Simulation summary

Q: What does r2SCAN give for a C dangling bond (backed by three C) with added H near the interface of SiO2 on diamond(111) (0.9 Å into the diamond from interface 2) (remark: one site in one model; shallow levels aren't counted; a lower structure may be missing)?
A: The stable charge across the gap of diamond is 0.00 e.